Calculated properties

1. free-standing (100) ZnO slab (bct, P42/mnm) comprising 6 cation layers, Miller indices referred to a 5.5 × 5.5 × 3.3 Å cell, 2×1 surface cell, 2 H2O adsorbed per 36 Å² cell on each surface: r²SCAN+rVV10 (remark: not checked against measurements) average metal–oxygen bond distance for surface O bonded to 3 cations 1.92 Å, mean Bader charge of 3-coordinate oxygen at the surface -1.25 e, average metal–oxygen bond distance for surface O bonded to 4 cations 1.98 Å, mean Bader charge of 4-coordinate oxygen at the surface -1.27 e, mean d(M–OH) for surface OH bonded to 1 cation 1.95 Å, ⟨q_Bader⟩ of μ_1-OH at the surface -0.69 e
2. unsupported 6-cation-layer ZrO2 (010) slab cleaved from the centrosymmetric orthorhombic Pbcn phase, pristine surface, indexed using lattice parameters 5.0, 5.6 and 5.2 Å: r²SCAN+rVV10 (remark: not checked against measurements; the Pbcn crystal isn't quite a minimum; it may have no barrier to the lower form; only metastable) average metal–oxygen bond distance for surface O bonded to 3 cations 2.05 Å, mean Bader charge of 3-coordinate oxygen at the surface -1.29 e